Computed values

tetragonal V$_{2}$GaSn (I4/mmm, No. 139), species: V2Ga V3Ga
functional: r2SCAN
energy given off on taking up solid V3Ga: 0 eV per formula unit of V₃Ga
mass that the first step takes up as V3Ga: 38.3 %